Calculated properties

Crystal  Symmetry  System  Theory  Result
GdMn₂Si₂  I4/mmm  -  HSE03  calculated energy gap 0.00 eV
Al2PAs  C222  -  HSE06  calculated largest E_g near the Fermi energy 2.101 eV; calculated highest occupied to lowest unoccupied eigenvalue gap 2.101 eV
Cr2Co3Ni3  Pmmm  Ag substituting for Ni (next to 6 Co, 4 Cr and 2 Ni), 1 in 12  MACE-MPA-0 (machine-learned potential)  substitution energy E_sub 1.89 eV
ZrNiSi  P4/nmm  -  r²SCAN  formation energy -0.90 eV atom⁻¹